Simulation summary

orthorhombic W2MoO9 (space group Cmmm, no. 65), (001)-plane biaxial strain: +2% by DFT (PBEsol) → E_strain 15.88 meV per atom, average in-plane normal stress (+ tensile, − compressive) 8.526 GPa
monoclinic ordered W0.5Mo0.5O3 (space group P2_1/m, no. 11), uniaxially strained by +1.5% along [001] by DFT (PBE) → E_strain 1.043 meV per atom, uniaxial stress (tension positive) 1.758 GPa